Calculations on MoPtAu (#65) with HISS yield a calculated band gap of 0.00 eV.
With r²SCAN, we obtain for In5GaTe8 (#82) (P = 1.5 GPa) a DOS near EF (about ±0.4 eV) of 0.257 states/eV per atom.
Calculations on MgZr3O (Cmcm) with HSE yield a heat of formation of -1.09 eV atom⁻¹.
With vdW-DF3-opt2, we obtain for HfZrS2 (Pmma) a DOS near EF (about ±0.2 eV) of 0.374 states/eV per atom.
With PET-MAD-S 1.6 (machine-learned potential), we obtain for PbGe4O9 (C2) (+1.2% uniaxial strain along [100]) a strain energy per atom of 0.747 meV atom⁻¹ and a uniaxial stress (tension positive) of 1.575 GPa.
With r2SCAN-L, we obtain for ScMo2AlIn3 (#42) a calculated band gap of 0.00 eV.
With r²SCAN, we obtain for Ba2RuHgN (#123) a unit-cell edge length a of 5.813 angstrom, a lattice constant c of 3.819 angstrom, a density of 7.595 g/cm3 and a mean nearest-neighbor separation of 2.622 angstrom.
With GGA-PBEsol, we obtain for Cr5Mo4Fe (#123) a density of 9.015 g/cm3, a mean nearest-neighbor separation of 2.549 angstrom, a unit-cell edge length a of 2.973 angstrom, a lattice constant c of 14.58 angstrom and an average distance from the Cr site to the atoms in its nearest-neighbour shell of 2.642 angstrom.